Calculated properties

formula & symmetry & theory & remark & formation energy [eV per atom] \\
\hline
Ga4N3P & P-6m2 & PBEsol+D3 & doubtful: it includes the strain energy of another functional's geometry & 0.23 \\